Computed values

1. Si→Cl substitution at the coincident-site-lattice interface of C54 TiSi2(001) and 2H (wurtzite) AlN(000-1) with N termination, one solute in every 0.79 nm², 4:9 surface cells coincident, 0.1° twist, AlN lattice strained by 2.5% and 1.9%, axes ordered from a (shortest) to c (longest): r2SCAN (remark: not checked against measurements; an idealized interface, with no sites tried inside the AlN; may depend strongly on the coverage; the conductor would break within itself first; the fracture surfaces are metastable; includes a transfer of charge that parted faces wouldn't have) E_seg^surf for solute left on AlN after separation (reference: substitutional site in bulk TiSi2, negative if bound) -1.81 eV
2. clean (-111) face of HfO2 in the monoclinic phase, surface O atom (bonded to 2 Hf, and to Si of the adsorbate; 0.1 Å above the adsorbate-free surface's top heavy atom) beside reacted SiH3Cl (split into SiH3 (on O) and Cl (on Hf)), coverage = 0.76/nm2: r²SCAN+rVV10 (remark: other products may be lower) distance from O to its nearest bonded Hf neighbour 2.18 Å, longest O–Hf bond length 2.19 Å, r(O_surf–Si_ads) 1.64 Å
3. HfCp2(NH) adsorbed on Hf/N-terminated HfN(100): rev-vdW-DF2 (remark: an adsorbate's ring lies on the surface, and has nearly left its metal) total net Bader charge summed over the adsorbate atoms -1.07 e, ΔΦ upon adsorption (1 adsorbate per 1.54 nm²) -0.06 eV, upper end of the adsorbate's harmonic vibrational spectrum 3422 cm^-1
4. uncoated TiN(100) substrate, ordered monolayer of the sulfonic acid C18H38O3S (R-SO3H → RSO3* + ½ H2, R = octadecyl), 3.74 molecules per square nanometre, with 1 in the computational cell: rev-vdW-DF2 (remark: not checked against measurements) energy of reaction per attached molecule starting from the unfunctionalised substrate and the gas (negative if downhill) -3.95 eV, ΔE_rxn per unit area (vs uncoated surface + gas, negative if exothermic) -14.7 eV/nm², bare-surface work function Φ_0 3.20 eV
5. carbon [Fd-3m], substitutional cobalt dopant (Co_C), charge -2, spin 3/2, about Td symmetry, nucleus: C with 4 C at 1.49 to 1.56 Å, 2.56 Å from the atom with the most spin, mean of 12 alike: r²SCAN on HSE06 geometries atomic spin population (Voronoi partitioning) 0.012 electrons
6. O vacancy in the near-interface region of crystalline monoclinic HfO2(001) on amorphous SiO2, distance to interface 1 = 1.5 Å, in m-HfO2: HISS (remark: one site in one model; a lower state of another sort isn't counted; the same calculation in HSE06 missed its lab check) Fermi level above the monoclinic HfO2 VBM at which charge states +2 and +1 have equal formation energy 3.93 eV
7. GaN:Zn,W (6.25 and 2.08 cat%, respectively), layered hexagonal structure with the layers fixed flat, stress-free, Ga44Zn3WN48 SQS supercell, one configuration: HSE06 on r²SCAN+rVV10 geometries (remark: not checked against measurements) valence band offset relative to the wurtzite phase (anion-aligned) 0.22 eV, CBO with respect to the wurtzite phase (anion-aligned, positive if higher than in wurtzite) 0.25 eV
8. α-cristobalite SiO2(101) with 4.9 single silanols per nm², band of the antisymmetric C-H stretch of CH3 bonded to Si (6 modes per cell) at the reacting site before the step O-SiMe3* + MgCp2 → O-Mg(C5H5)* + Si(C5H5)Me3 (earlier: SiMe3(NMe2) binds at O-H and loses NMe2 as HNMe2), 1.6 nm² cell: r²SCAN+rVV10 (remark: such values missed their lab check in r2SCAN+rVV10) intensity-weighted band centre (harmonic) 3094 cm^-1, anharmonic wavenumber estimated from a Morse potential 2968 cm^-1, harmonic band position after H → D exchange 2288 cm^-1
9. transition state of the gas-phase oxidative addition Rh(hfac)(CO) + N2H4 → Rh(hfac)(NH2)2(CO), singlet path; hfac: hexafluoroacetylacetonate: ωB97X-D3(BJ) (remark: spin-contaminated) absolute value of the imaginary frequency 960 cm^-1, overall charge on the first reactant's atoms by Hirshfeld (stockholder) partitioning -0.05 e, magnitude of the net spin population on the first reactant's atoms 0.42
10. clean Al(111), band of the bend of CH bonded to two C and Ru (mixed with the C-C stretch of CH bonded to two C and Ru; the highest in wavenumber of 6 such; 2 modes per cell) at the reacting site after the step RuCp2 → Ru(C5H5)* + C5H5*, cell covering 1.1 square nanometres: rev-vdW-DF2 (remark: such values missed their lab check in r2SCAN+rVV10; the product may have lower forms) intensity-weighted band centre (harmonic) 1397 cm^-1
11. 4H-SiC [P63mc], Cl on C's site next to vanadium (V, which isn't a vacancy) on Si's site, 4H polytype, charge 0, spin 1, on the quasi-cubic site of C and the quasi-cubic site of Si, about Cs symmetry, nucleus: Si with 4 C at 1.85 to 1.93 Å, 2.7 Å from the atom with the most spin: HSE06 (remark: the isotropic part lacks core polarization) isotropic hyperfine interaction with the ²⁹Si nucleus -16.7 MHz, ²⁹Si anisotropic HFCC A_aniso (A∥ = A_iso + 2A_aniso) -0.71 MHz
12. additional rhodium atom in the amorphous Si4O5N2 matrix, q = 0, mean over supercells: r²SCAN+rVV10 on r²SCAN geometries (remark: not checked against measurements; a learned potential made the glass) diffusion barrier for 10 Å of travel starting at the global-minimum site 2.71 eV
13. tungsten carbide [P-6m2], free-standing 0.97 nm diameter [10-10] nanowire, wire stoichiometry W18C18, 36 atoms in the 1D unit cell: r2SCAN (remark: magnetic here, unlike the bulk, perhaps spuriously; functionals differ widely on its moments; another spin state competes) largest local magnetic moment on any atom 0.16 μB, algebraically smallest magnetic moment on any atom (largest moment defined as positive) -0.11 μB, summed site magnetic moments Σm_i per 36-atom cell 0.17 μB
14. zinc-blende Si0.5Ge0.5, technetium-for-silicon substitution (Tc_Si), an ordered alloy, charge 0, spin 1/2, about D2d symmetry, nucleus: Si with 4 Ge at 2.40 to 2.41 Å, 3.93 Å from the atom with the most spin, mean of 8 alike: DD-PBE0 on HSE06 geometries (remark: the isotropic part lacks core polarization) isotropic hyperfine interaction with the ²⁹Si nucleus -2.22 MHz, ²⁹Si anisotropic HFCC A_aniso (A∥ = A_iso + 2A_aniso) -0.52 MHz
15. an extra N atom in amorphous W36Si14N50, in one cell, at the highest saddle of the easiest endless path, with nearby atoms W 1.78, W 1.95, W 2.42 Å away: r2SCAN (remark: a learned potential made the glass) AIM charge of N -1.29 e, approx. partial volume V_N 14.4 Å^3, maximum host-atom displacement (N atom) 0.78 Å
16. interstitial oxygen in low-density amorphous InGaZnO4 (5.53 g/cm³), site hosting a peroxide anion at net defect charge 0, cation–O distances 1.94 Å (Ga) and 2.19 Å (In) for one atom, 2.02 Å (Ga) and 2.14 Å (In) for the other: HISS (remark: a learned potential made the glass; not checked against measurements, and a related check on crystals missed; a single hole may be bound too weakly; one site in one model) effective U of the defect -1.30 eV